compound, space group, system, method, result
titanium iridium oxide Ti₃Ir₂O₁₀, "Cmmm, #65", "(100) slab, slab: large", the study of adsorption in BEEF-vdW (on RPBE's structures), spread of the adsorption energy of O over BEEF-vdW's ensemble 0.32 eV; spread of the adsorption energy of OOH over BEEF-vdW's ensemble 0.35 eV; spread of the adsorption energy of O less that of OOH over BEEF-vdW's ensemble 0.31 eV
LaYTeO₆, "P321, #150", -, HSE06, calculated band gap 5.17 eV